Simulation summary

- NdTlS2 in R-3m, Tl-site Pb (Pb_Tl): HSE06 (remark: further charges may be stable; 4f levels left out) transition level above valence band (+1/-1) 1.77 eV, transition level below conduction band (+1/-1) 0.39 eV
- Mg4TeSe2S in P-4m2, Se-site N (N_Se): DD-RSH-CAM (remark: further charges may be stable) transition level above valence band (0/-1) 0.96 eV, transition level below conduction band (0/-1) 2.68 eV
- La3Ga5SnO14 in P321, F on O's site, site 2d at 1/3 2/3 0.82: r2SCAN with HSE06 band edges (remark: By its imaginary polar vibration the perfect crystal would distort at 0 K, and these numbers are for the undistorted form) transition level above valence band (+1/-1) 4.31 eV, transition level below conduction band (+1/-1) 0.87 eV
- Ca(OH)Cl in P63mc, interstitial H: HSE06 transition level above valence band (+1/-1) 4.17 eV, transition level below conduction band (+1/-1) 2.73 eV
- monoclinic ZrO2 in P2_1/c, Zr-site Mg (Mg_Zr): HSE06 transition level above valence band (0/-2) 1.37 eV, transition level below conduction band (0/-2) 3.89 eV
- C6H12O2 in P-1, H vacancy, site 2i at 0.13 0.22 0.2: HSE06 transition level above valence band (+1/0) 1.80 eV, transition level below conduction band (+1/0) 5.32 eV, transition level above valence band (0/-1) 6.51 eV, transition level below conduction band (0/-1) 0.61 eV
- WMg3O6 in R-3, O-site F (F_O), Wyck. 18f, x/a = 0.02, y/b = 0.2, z/c = 0.4: HSE06 (remark: further charges may be stable) transition level above valence band (+1/0) 4.04 eV, transition level below conduction band (+1/0) 0.76 eV
- Lu2O2(O2) in C2/m, C on O's site, site 4i at 0.4 0 0.55: HSE06 (remark: further charges may be stable) transition level above valence band (+2/-1) 1.48 eV, transition level below conduction band (+2/-1) 4.45 eV, transition level above valence band (-1/-2) 3.18 eV, transition level below conduction band (-1/-2) 2.75 eV
- Si, Li–Pt defect pair (Li_i–Pt_Si): r2SCAN (remark: at or just beyond a band edge in HSE06) transition level above valence band (+2/+1) -0.10 eV
- beta-TeO3, O-site vacancy (V_O): r2SCAN with HSE06 band edges transition level above valence band (+2/+1) 1.97 eV, transition level below conduction band (+2/+1) 0.97 eV, transition level above valence band (+1/0) 2.04 eV, transition level below conduction band (+1/0) 0.89 eV, transition level above valence band (0/-1) 2.65 eV, transition level below conduction band (0/-1) 0.28 eV
- α-Al2O3 in R-3c, Hf on Al's site: DD-RSH-CAM (remark: further charges may be stable) transition level above valence band (+1/0) 8.11 eV, transition level below conduction band (+1/0) 1.95 eV, transition level above valence band (0/-1) 8.82 eV, transition level below conduction band (0/-1) 1.23 eV, transition level above valence band (-1/-3) 9.34 eV, transition level below conduction band (-1/-3) 0.71 eV
- Al2SbAs in P-4m2, Al-site Si (Si_Al): HSE06 transition level above valence band (+1/0) 1.36 eV, transition level below conduction band (+1/0) 0.02 eV
- rutile SnO2, Zn–N defect pair (Zn_Sn–N_O): r2SCAN transition level above valence band (+3/+2) 0.70 eV, transition level above valence band (+2/0) 1.25 eV, transition level above valence band (0/-2) 1.25 eV
- SiC in P3m1, C-site N (N_C), Wyckoff site 1a, x = 0, y = 0, z = 0.55: HSE06 transition level above valence band (+1/0) 2.58 eV, transition level below conduction band (+1/0) 0.05 eV; vs observed: SiC (4H, P63mc): defect level below the conduction band 0.054 eV (for N, donor, hexagonal site); SiC (6H, P63mc): defect level below the conduction band 77 meV (single crystal, for N, 9 K, donor, hexagonal site, photoconductivity)
- half-Heusler ZrNiSn in F-43m, N on Sn's site: r2SCAN with HSE06 band edges (remark: further charges may be stable) transition level above valence band (+1/0) 0.28 eV, transition level below conduction band (+1/0) 0.30 eV
- CdCsAsSe3 in P2_1/c, Cd-on-Cs antisite (Cd_Cs): r2SCAN+rVV10 with HSE06 band edges transition level above valence band (+1/0) 1.59 eV, transition level below conduction band (+1/0) 1.24 eV, transition level above valence band (0/-1) 1.67 eV, transition level below conduction band (0/-1) 1.16 eV
- Sn2Zn2As3P in C2, Zn-site Li (Li_Zn): DD-RSH-CAM transition level above valence band (0/-1) 0.02 eV, transition level below conduction band (0/-1) 1.05 eV
- strontianite (SrCO3) in Pnma, Li on Sr's site: DD-RSH-CAM (remark: further charges may be stable) transition level above valence band (0/-1) 2.56 eV, transition level below conduction band (0/-1) 6.86 eV
- BaCu2GeSe4 in P3121, interstitial H: r2SCAN+rVV10 with HSE06 band edges (remark: further charges may be stable) transition level above valence band (+1/-1) 0.65 eV, transition level below conduction band (+1/-1) 1.02 eV
- 2H-WSe2, vacancy–N defect pair (V_Se–N_Se): HSE06 transition level above valence band (+1/0) 0.50 eV, transition level below conduction band (+1/0) 0.94 eV, transition level above valence band (0/-1) 1.01 eV, transition level below conduction band (0/-1) 0.44 eV
- HfO2 in Pca2_1, Sr–Si defect pair (Sr_Hf–Si_Hf): r2SCAN (remark: the host may rearrange around Si_Hf–Sr_Hf(0)) transition level above valence band (0/-2) 0.79 eV
- La2MgTiO6 in P21/c, N on O's site, site 4e at 0.26 0.71 0.04: DD-RSH-CAM (remark: further charges may be stable) transition level above valence band (+3/+2) 2.10 eV, transition level below conduction band (+3/+2) 4.13 eV, transition level above valence band (+2/0) 2.23 eV, transition level below conduction band (+2/0) 4.01 eV, transition level above valence band (0/-1) 2.54 eV, transition level below conduction band (0/-1) 3.69 eV
- zinc-blende GaAs in F-43m, B on Ga's site next to Cu on Ga's site: r2SCAN transition level above valence band (0/-1) 0.12 eV, transition level above valence band (-1/-2) 0.48 eV
- CdTe in P6_422, Te-on-Cd antisite (Te_Cd): DD-RSH-CAM transition level above valence band (+2/+1) 0.22 eV, transition level below conduction band (+2/+1) 0.92 eV, transition level above valence band (+1/0) 0.54 eV, transition level below conduction band (+1/0) 0.59 eV, transition level above valence band (0/-1) 1.02 eV, transition level below conduction band (0/-1) 0.11 eV